Calculated properties

Q: What does HSE06+SOC give for the ZnO/Mg0.25Cd0.1875Zn0.5625O heterojunction on a (10−10) Cd0.25Zn0.75O substrate (remark: this method failed a lab check: barrier for holes)?
A: The ΔEv (first layer relative to the second layer) is 0.143 eV.